First-principles data

[rVV10] rock-salt LaTe [Fm-3m], (110) surface, 13.6 Å film: workfunction = 3.02 eV
[DFT (LDA)] (100)-oriented orthorhombic TiNiSi2 surface [Pmn21, no. 31], 5.7 Å thick film: workfunction = 4.61 eV
[DFT-r2SCAN] (110)-oriented orthorhombic TiTaGe2Si2 surface [F222, no. 22], 8.4 Å thick film: workfunction = 4.22 eV
[DFT-PBE] (10-10)-oriented rhombohedral NiAu surface [R-3m, no. 166], 5.7 Å thick film: workfunction = 5.06 eV